Simulation summary

| formula | symmetry | case | method | remark | result |
|---|---|---|---|---|---|
| orthorhombic Sc$_5$Si$_2$Sb | Fmmm, No. 69 | - | r²SCAN | - | density of electronic states g(E) within roughly 0.4 eV on either side of the Fermi level 1.100 states/eV per atom |
| cubic RhNiCuZn intermetallic | F-43m, No. 216 | - | r²SCAN | - | density of electronic states g(E) within roughly 0.2 eV on either side of the Fermi level 1.178 states/eV per atom; average Fermi velocity 2.457 10⁵ m/s |
| CdHg3ZnSe5 | Imm2 | (100) surface, 8.5 Å film | HISS | - | calculated electronic band gap 1.8 eV |
| rhombohedral hafnium niobium molybdenum nitride HfNb$_4$MoN$_6$ | R3, No. 146 | W incorporated on the Hf sublattice, 1 of 4 replaced | r²SCAN | doubtful | energy of substitution 3.6 eV |
| Al6BAs7 | R3m | Ga substituting for B, 1 in 4 | r²SCAN | - | calculated largest eigenvalue gap in the neighborhood of the Fermi level 0.751 eV; calculated E$_{LUMO}$ − E$_{HOMO}$ 0.751 eV |
| (001)-oriented tetragonal yttrium rhenium silicide YRe$_4$Si$_2$ surface | P4$_2$/mnm, No. 136 | film thickness 8.2 Å | r²SCAN | - | density of electronic states g(E) within roughly 0.2 eV on either side of the Fermi level 0.570 states/eV per atom |
| monoclinic yttrium vanadium oxide Y$_2$V$_2$O$_7$ | C2/m, No. 12 | S incorporated on the O sublattice (site 3 of 3), 1 of 21 replaced | r²SCAN | - | total spin magnetic moment of the cell 6 Bohr magnetons; largest single-site spin moment (m$_{max}$) 1.238 Bohr magnetons |
| (001)-oriented orthorhombic CaIrInGa$_2$Al surface | Pmma, No. 51 | film thickness 21.3 Å | r²SCAN | - | surface energy γ 1.1 J/m2 |
| NaAgV2O4F4 | P2/c | neutral Cu interstitial, 48-atom cell | PBEsol | - | total spin magnetic moment of the cell 1 Bohr magnetons; largest single-site spin moment (m$_{max}$) 0.329 Bohr magnetons |
| InGa2Sb3 | Cc | - | B3LYP | - | calculated largest eigenvalue gap in the neighborhood of the Fermi level 0.365 eV; calculated E$_{LUMO}$ − E$_{HOMO}$ 0.365 eV |
| Hg2SSe | I-42d | (110) surface, 12.7 Å film | PBEsol | - | ionization potential (IP) 5.4 eV |
| hexagonal AuCu$_6$Sn$_5$ intermetallic | P-6m2, No. 187 | neutral Au on the Sn site (site 3 of 3), calculated in a cell of 36 atoms | r2SCAN+SOC | - | density of electronic states g(E) within roughly 0.4 eV on either side of the Fermi level 0.356 states/eV per atom |
| orthorhombic lead tin telluride Pb$_5$Sn$_3$Te$_8$ | Cmmm, No. 65 | Na incorporated on the Pb sublattice (site 3 of 3), 1 of 10 replaced | r2SCAN+rVV10 | doubtful: the cells may differ in a second way, such as a distortion that only some of them made, so their differences needn't come from the stated change | energy of substitution -0.8 eV |
| monoclinic manganese zinc oxide MnZn$_2$O$_3$ | Cc, No. 9 | F incorporated on the O sublattice (site 1 of 3), 1 of 18 replaced | WC | doubtful | total spin magnetic moment of the cell 0.025 Bohr magnetons; largest single-site spin moment (m$_{max}$) 4.367 Bohr magnetons |
| Cu$_2$SiS$_3$ | - | (010)-cut slab, ≈11-Å-thick layer with the outermost S substituted by Te, indices in the ordered crystal's lattice basis | PBEsol | - | calculated electronic band gap 0.0 eV |
| monoclinic strontium zinc fluoride SrZnF$_5$ | C2/c, No. 15 | Na incorporated on the Sr sublattice, 1 of 4 replaced | r²SCAN | - | energy of substitution 7.3 eV |
| tetragonal Ba$_2$OTe | P4/nmm, No. 129 | Sb incorporated on the Te sublattice, 25% Sb substitution | LDA | doubtful: the moment doesn't fit the electron count, so bands are partly filled on this k-mesh | total spin magnetic moment of the cell 0.757 Bohr magnetons; largest single-site spin moment (m$_{max}$) 0.184 Bohr magnetons |
| NiAu intermetallic | - | (001)-cut slab, t ≈ 14 Å, outermost Au atoms replaced with Ag | LDA | - | density of electronic states g(E) within roughly 0.2 eV on either side of the Fermi level 1.092 states/eV per atom; spin polarization ratio near the Fermi energy -53.38 %; largest single-site spin moment (m$_{max}$) 0.421 Bohr magnetons |
| tetragonal ordered Ta$_{0.75}$Nb$_{0.25}$Mo | P4/mmm, No. 123 | - | HSE06 | - | density of electronic states g(E) within roughly 0.4 eV on either side of the Fermi level 0.619 states/eV per atom |
| orthorhombic Mg$_2$Cd$_2$SeTe$_3$ | Amm2, No. 38 | - | LDA | - | direction-averaged hole mass m$_h$ (harmonic mean) 0.287 m_0; Voigt–Reuss–Hill shear modulus 13.02 GPa; Young's modulus (Voigt–Reuss–Hill average) 35.81 GPa; maximum zone-centre vibrational frequency of the computational cell 293.8 cm-1; enthalpy of mixing ΔH$_{mix}$ from the Amm2 end members Cd$_4$SeTe$_3$ and Mg$_4$SeTe$_3$ -3.390 meV/atom; VRH Poisson's ratio 0.375 |
| (001)-oriented C54 TiGe$_2$ surface | - | film thickness 10.9 Å | PBEsol | - | average nearest-neighbor distance 2.613 Å; extent of the slab's atomic coordinates along the surface normal 8.975 Å; shortest interatomic distance 2.563 Å |
| tetragonal Sc$_2$CoAl$_8$ intermetallic | P4/mmm, No. 123 | neutral interstitial C, calculated in a cell of 33 atoms | r²SCAN | - | largest atomic shift in the host crystal 0.122 Å |
| tetragonal Zr$_2$N$_2$O | I4/mmm, No. 139 | - | r2SCAN+D3(BJ)-ATM | - | calculated electronic band gap 2.0 eV |
| orthorhombic ordered Mg$_{0.5}$Zn$_{0.5}$O | Pmc2$_1$, No. 26 | neutral Mg vacancy, calculated in a cell of 32 atoms | LDA | - | total spin magnetic moment of the cell 2 Bohr magnetons; largest single-site spin moment (m$_{max}$) 0.365 Bohr magnetons |
| monoclinic In$_3$Ga$_3$Al$_2$P$_2$As$_6$ | C2, No. 5 | - | PBEsol | - | V/N 24 A^3/atom |
| trigonal indium tin vanadium bromide InSnVBr$_6$ | P312, No. 149 | Hg incorporated on the In sublattice, 1 of 6 replaced | r2SCAN50 | doubtful | calculated largest eigenvalue gap in the neighborhood of the Fermi level 2.306 eV; calculated E$_{LUMO}$ − E$_{HOMO}$ 2.306 eV |
| (10-10)-oriented hexagonal lanthanum chromium aluminum germanide La$_3$CrAl$_3$Ge$_2$ surface | P-62m, No. 189 | film thickness 18.6 Å | PBEsol | - | workfunction 2.8 eV |
| MnCo2CuN | P2/m | Ni substituting for Cu, 1 in 6 | PBEsol+DMFT | - | highest long-lived on-site d-electron moment in the paramagnetic (PM) phase 3.316 Bohr magnetons; largest instantaneous d-shell magnetic moment 3.526 Bohr magnetons |
| monoclinic Ge$_5$Si$_2$ | Cm, No. 8 | P incorporated on the Si sublattice (site 3 of 4), 1 of 12 replaced | r²SCAN | - | calculated largest eigenvalue gap in the neighborhood of the Fermi level 0.330 eV; calculated E$_{LUMO}$ − E$_{HOMO}$ 0.000 eV |
| (110)-oriented cubic molybdenum cobalt silicide MoCoSi surface | F-43m, No. 216 | film thickness 7.8 Å | PBEsol | - | largest single-site spin moment (m$_{max}$) 0.000 Bohr magnetons |
| rhombohedral UO$_2$F$_2$ | R-3m, No. 166 | 2D sheet, 3 monolayers | r2SCAN+rVV10+SOC | - | direction-averaged hole mass m$_h$ (harmonic mean) 3.809 m_0 |
| triclinic Ta$_{10}$Nb$_3$ intermetallic | P-1, No. 2 | neutral Nb vacancy (site 2 of 2), calculated in a cell of 26 atoms | HSE06 | - | density of electronic states g(E) within roughly 0.4 eV on either side of the Fermi level 1.034 states/eV per atom |